Computed values

compound	symmetry	method	result
CaPY2	R-3m, No. 166	r2SCAN+rVV10	interband part of Im ε(ω) at a photon energy of 3 eV 5.1; interband part of Im ε(ω) at a photon energy of 5 eV 5.7
Ag4Ga2Sr3	C2/m, No. 12	r2SCAN	interband part of Im ε(ω) at a photon energy of 0.5 eV 76; interband part of Im ε(ω) at a photon energy of 0.75 eV 61; interband part of Im ε(ω) at a photon energy of 1 eV 36; interband part of Im ε(ω) at a photon energy of 1.25 eV 25; interband part of Im ε(ω) at a photon energy of 1.5 eV 19; interband part of Im ε(ω) at a photon energy of 2 eV 13
La2MgP4Pt3	P-4m2, No. 115	r2SCAN	interband part of Im ε(ω) at a photon energy of 3 eV 13; interband part of Im ε(ω) at a photon energy of 5 eV 8.8
Cu4Si2Sr	I4/mcm, No. 140	r2SCAN	interband part of Im ε(ω) at a photon energy of 0.5 eV 35; interband part of Im ε(ω) at a photon energy of 0.75 eV 21; interband part of Im ε(ω) at a photon energy of 1 eV 16; interband part of Im ε(ω) at a photon energy of 1.25 eV 10; interband part of Im ε(ω) at a photon energy of 1.5 eV 9.7; interband part of Im ε(ω) at a photon energy of 2 eV 9.8
AlLiSi2Th	I-4m2, No. 119	r2SCAN	interband part of Im ε(ω) at a photon energy of 3 eV 16; interband part of Im ε(ω) at a photon energy of 5 eV 8.4
Ca2Ni2P	C2/c, No. 15	r2SCAN	interband part of Im ε(ω) at a photon energy of 3 eV 9.2; interband part of Im ε(ω) at a photon energy of 5 eV 4.7
Ga4La2Pt3Ru	P-4m2, No. 115	r2SCAN	interband part of Im ε(ω) at a photon energy of 0.5 eV 54; interband part of Im ε(ω) at a photon energy of 0.75 eV 43; interband part of Im ε(ω) at a photon energy of 1 eV 39; interband part of Im ε(ω) at a photon energy of 1.25 eV 31; interband part of Im ε(ω) at a photon energy of 1.5 eV 22; interband part of Im ε(ω) at a photon energy of 2 eV 18
CuNiPt2Sc2	Ibam, No. 72	r2SCAN	interband part of Im ε(ω) at a photon energy of 3 eV 15; interband part of Im ε(ω) at a photon energy of 5 eV 8.5
Pt7Si2Y	I4/mmm, No. 139	r2SCAN	interband part of Im ε(ω) at a photon energy of 3 eV 19; interband part of Im ε(ω) at a photon energy of 5 eV 8.7
Ir4Zn2SnGe	P4/mmm	r2SCAN	interband part of Im ε(ω) at a photon energy of 3 eV 12; interband part of Im ε(ω) at a photon energy of 5 eV 7.9
δ-Al3Ni2	-	r2SCAN	interband part of Im ε(ω) at a photon energy of 3 eV 12; interband part of Im ε(ω) at a photon energy of 5 eV 10
AgK3Se4	Immm, No. 71	r2SCAN+rVV10	interband part of Im ε(ω) at a photon energy of 3 eV 3.2; interband part of Im ε(ω) at a photon energy of 5 eV 3.1
In6IrMg12	R-3, No. 148	r2SCAN	interband part of Im ε(ω) at a photon energy of 3 eV 8.6; interband part of Im ε(ω) at a photon energy of 5 eV 2.2
AlSb3Ti2	P-4m2, No. 115	r2SCAN	interband part of Im ε(ω) at a photon energy of 0.5 eV 26; interband part of Im ε(ω) at a photon energy of 0.75 eV 23; interband part of Im ε(ω) at a photon energy of 1 eV 20; interband part of Im ε(ω) at a photon energy of 1.25 eV 15; interband part of Im ε(ω) at a photon energy of 1.5 eV 15; interband part of Im ε(ω) at a photon energy of 2 eV 22
La2MgIr3Sb4	P-4m2	r2SCAN	interband part of Im ε(ω) at a photon energy of 0.5 eV 38; interband part of Im ε(ω) at a photon energy of 0.75 eV 23; interband part of Im ε(ω) at a photon energy of 1 eV 22; interband part of Im ε(ω) at a photon energy of 1.25 eV 16; interband part of Im ε(ω) at a photon energy of 1.5 eV 13; interband part of Im ε(ω) at a photon energy of 2 eV 13
RhTa3Ti2	C2/m, No. 12	r2SCAN	interband part of Im ε(ω) at a photon energy of 0.5 eV 101; interband part of Im ε(ω) at a photon energy of 0.75 eV 65; interband part of Im ε(ω) at a photon energy of 1 eV 49; interband part of Im ε(ω) at a photon energy of 1.25 eV 41; interband part of Im ε(ω) at a photon energy of 1.5 eV 35; interband part of Im ε(ω) at a photon energy of 2 eV 25
Ba6FO5	C2/m, No. 12	r2SCAN	interband part of Im ε(ω) at a photon energy of 3 eV 0.02; interband part of Im ε(ω) at a photon energy of 5 eV 1.4
Ca3In11	Immm, No. 71	r2SCAN	interband part of Im ε(ω) at a photon energy of 0.5 eV 90; interband part of Im ε(ω) at a photon energy of 0.75 eV 64; interband part of Im ε(ω) at a photon energy of 1 eV 44; interband part of Im ε(ω) at a photon energy of 1.25 eV 40; interband part of Im ε(ω) at a photon energy of 1.5 eV 37; interband part of Im ε(ω) at a photon energy of 2 eV 30
Ag2Ga4Y3	C2/m, No. 12	r2SCAN	interband part of Im ε(ω) at a photon energy of 0.5 eV 36; interband part of Im ε(ω) at a photon energy of 0.75 eV 24; interband part of Im ε(ω) at a photon energy of 1 eV 25; interband part of Im ε(ω) at a photon energy of 1.25 eV 40; interband part of Im ε(ω) at a photon energy of 1.5 eV 28; interband part of Im ε(ω) at a photon energy of 2 eV 16
Sc5Ru3	P4/mmm	r2SCAN	interband part of Im ε(ω) at a photon energy of 0.5 eV 25; interband part of Im ε(ω) at a photon energy of 0.75 eV 40; interband part of Im ε(ω) at a photon energy of 1 eV 35; interband part of Im ε(ω) at a photon energy of 1.25 eV 29; interband part of Im ε(ω) at a photon energy of 1.5 eV 24; interband part of Im ε(ω) at a photon energy of 2 eV 16
AuBaGe2SiSr	Fmmm, No. 69	r2SCAN	interband part of Im ε(ω) at a photon energy of 3 eV 11; interband part of Im ε(ω) at a photon energy of 5 eV 6.7
ZrPtSi3	P2/m	r2SCAN	interband part of Im ε(ω) at a photon energy of 0.5 eV 61; interband part of Im ε(ω) at a photon energy of 0.75 eV 54; interband part of Im ε(ω) at a photon energy of 1 eV 34; interband part of Im ε(ω) at a photon energy of 1.25 eV 26; interband part of Im ε(ω) at a photon energy of 1.5 eV 22; interband part of Im ε(ω) at a photon energy of 2 eV 21
In4Ir2Mg	R-3m, No. 166	r2SCAN	interband part of Im ε(ω) at a photon energy of 0.5 eV 57; interband part of Im ε(ω) at a photon energy of 0.75 eV 38; interband part of Im ε(ω) at a photon energy of 1 eV 37; interband part of Im ε(ω) at a photon energy of 1.25 eV 25; interband part of Im ε(ω) at a photon energy of 1.5 eV 21; interband part of Im ε(ω) at a photon energy of 2 eV 15
BrSeSr	Cmce, No. 64	r2SCAN+rVV10	interband part of Im ε(ω) at a photon energy of 3 eV 0.13; interband part of Im ε(ω) at a photon energy of 5 eV 1.5